Simulation summary

1. a-InGaZnO4 (low density, 5.53 g/cc), Ga atom (bonded to 4 O; 3.45 Å from the defect) at an O vacancy holding two H (charge 0; as two H on metals; the missing O was bonded to 2 In and 1 Zn; nearest metals In at 2.0 Å, Zn at 2.1 Å, In at 2.1 Å, Zn at 3.6 Å and Zn at 3.6 Å): LAK on r2SCAN geometries (remark: such values missed their lab check; a learned potential made the glass) nuclear quadrupole coupling constant C_Q of ⁷¹Ga 17.5 MHz
2. amorphous Ga-Zn-O with Ga:Zn = 5:1, Ga atom (bonded to 5 O; 3.87 Å from the defect) at interstitial H (charge +1; as a hydroxyl; nearest metals Zn at 2.4 Å, Ga at 2.6 Å, Ga at 2.6 Å, Zn at 2.8 Å and Zn at 2.8 Å): HSE06 on r2SCAN geometries (remark: such values missed their lab check; a learned potential made the glass) nuclear quadrupole coupling constant C_Q of ⁷¹Ga 22.0 MHz
3. amorphous oxide with a metal composition of In:Ga:Zn = 1:1:4, Ga atom (bonded to 4 O; 3.53 Å from the defect) at interstitial H (charge +1; as a hydroxyl; nearest metals Ga at 2.4 Å, Zn at 2.6 Å, In at 2.6 Å, Ga at 3.1 Å and Ga at 3.5 Å): r2SCAN (remark: such values missed their lab check; a learned potential made the glass) nuclear quadrupole coupling constant C_Q of ⁷¹Ga -15.7 MHz, EFG tensor asymmetry 0.56
4. Ga2O3 (amorphous), Ga atom (bonded to 5 O at 1.83 to 2.02 Å), non-defective cell, melt-quench realization 2: r2SCAN (remark: such values missed their lab check; a learned potential made the glass) nuclear quadrupole coupling constant C_Q of ⁷¹Ga -16.5 MHz, EFG tensor asymmetry 0.37